Calculated properties

Task: estimate the r²SCAN + spin-orbit coupling result for Fe$_{2}$CoIr$_{5}$ (space group #139).
Answer: MCA constant -4.48 MJ/m³ and magnetocrystalline anisotropy (MCA) -1.0 meV per magnetic atom

Task: estimate the r²SCAN + spin-orbit coupling result for hexagonal copper monosulfide (remark: The undoped crystal's own electrons and holes change the coefficient by 10 μV/K or more up to 10²¹ per cm³ at 300 K, up to 10²¹ at 600 K and up to 10²¹ at 900 K, and the second set's often at heavier doping and lower temperature too. Those values hang on the overlap, and on giving electrons and holes the same relaxation time. r2SCAN can close a real gap. HSE06 gives these bands no gap).
Answer: c-axis Seebeck coefficient α$_{c}$ (undoped, T = 300 K) 7 μV K⁻¹